According to r²SCAN+rVV10, one cesium atom on an unsupported 1T-phase HfSe<sub>2</sub> monolayer with one selenium vacancy on the upper side (remark: this method missed its lab check) has an adsorption energy at the most stable site, relative to the isolated atom (positive = bound) of 2.68 eV, a formation energy at the most stable site, referenced to bulk Cs of -1.91 eV and an energy at the most stable site relative to an adatom on the pristine sheet of 0.19 eV.
At the r2SCAN level, the defect pair of interstitial hydrogen and off-center carbon substituting for nickel in NiSi (nickel monosilicide) [Pnma] (MnP-type structure, 96-site supercell, separation 1.08 Å, 3 shared host neighbours, C with 3 Si and 1 Ni neighbours, H with 6 Si neighbours) (remark: not checked against measurements; may include binding to the vacancy beside C; the interaction reaches far, so further shells and periodic images may matter) shows an E<sub>bind</sub> (> 0 attractive, < 0 repulsive) of 0.934 eV.
According to RPBE on rescaled r²SCAN geometries, the H-S pair (interstitial H and S on Ru's site) in Ru [P63/mmc] (96-site supercell, 2.42 Å apart, sharing no host neighbours, H beside 5 Ru) (remark: not checked against measurements) has an E<sub>bind</sub> (> 0 attractive, < 0 repulsive) of 0.249 eV.
At the HSE06-D3(BJ) on r²SCAN+rVV10 geometries level, one C atom on free-standing graphene with a divacancy whose 4 rim atoms are replaced by N and O in turn (remark: barely checked against measurements; a lower state that displaces an atom of the sheet isn't counted) shows an adsorption energy at the most favorable site (isolated-atom reference, positive if exothermic) of 3.11 eV and an energy relative to an adatom on the pristine sheet, at its deepest site of -2.14 eV.
At the HSE06+rVV10 on r²SCAN+rVV10 geometries level, single V atom on S-deficient freestanding monolayer 1T-TiS<sub>2</sub>, with a closest pair of S atoms removed from the top and bottom surfaces (remark: the same calculation in r2SCAN+rVV10 missed its lab check; the empty opening is metastable; a lower state that displaces an atom of the sheet isn't counted) shows an adsorption energy at the most stable site, relative to the isolated atom (positive = bound) of 4.13 eV and an energy at the most stable site relative to an adatom on the pristine sheet of -0.06 eV.
According to r²SCAN+rVV10, one Pb atom on free-standing single-layer h-BN with a tetravacancy (one N and its three neighbours) where O replaces each of the 6 rim atoms (remark: this method missed its lab check) has an adsorption energy at the most stable site, relative to the isolated atom (positive = bound) of 0.58 eV, an energy at the top of the pass-through barrier, relative to the atom far from the sheet of 0.60 eV, a formation energy at the most stable site, referenced to bulk Pb of 2.52 eV, a saddle-point energy for Pb permeation through the sheet, relative to bulk Pb of 3.70 eV, an energy at the most stable site relative to an adatom on the pristine sheet of -0.05 eV and a transition-state energy of through-layer migration, adatom on the pristine layer as reference of 1.13 eV.
According to r2SCAN, the N_i–N_i defect pair in Mo (molybdenum) [Im-3m] (separated by 3.68 Å, 1 host atom adjacent to both, 6 Mo around each N, 108-site supercell) (remark: not checked against measurements; the interaction reaches far, so further shells and periodic images may matter) has an E<sub>bind</sub> (> 0 attractive, < 0 repulsive) of 0.316 eV.
According to HSE06+rVV10 on r²SCAN+rVV10 geometries, single Sr atom on unsupported 1H-phase MoSe<sub>2</sub> monolayer with a Mo vacancy and three of the Se atoms bonded to it also missing, cut from the upper face (remark: the same calculation in r2SCAN+rVV10 missed its lab check) has an adsorption energy at the most stable site, relative to the isolated atom (positive = bound) of 4.39 eV, an energy at the top of the pass-through barrier, relative to the atom far from the sheet of -3.14 eV, an energy at the most stable site relative to an adatom on the pristine sheet of -3.09 eV and a transition-state energy of through-layer migration, adatom on the pristine layer as reference of -1.83 eV.